Simulation summary

| compound | case | theory | remark | shift in fluorine 1s binding energy, referred to the vacuum level by adding the adsorbate-free surface's work function, from the average for nonequivalent S-bonded F atoms in SF$_4$ vapor [eV] | initial-state part of the F 1s shift (relative to F bonded to S in gaseous SF4, the mean over its unlike such atoms, after adding the adsorbate-free surface's work function) [eV] | final-state (screening) part of the F 1s shift (relative to F bonded to S in gaseous SF4, the mean over its unlike such atoms, after adding the adsorbate-free surface's work function) [eV] |
|---|---|---|---|---|---|---|
| bare Ru(0001) surface | F atom (in F3S; bonded to S; F-S 1.69 Å) of reacted SF4 (split into F3S (on Ru) and F (on Ru)), areal coverage of 0.99 per square nanometer | r2SCAN ΔSCF on r2SCAN+rVV10 geometries | not checked against measurements; other products may be lower | -5.21 | -1.71 | -3.50 |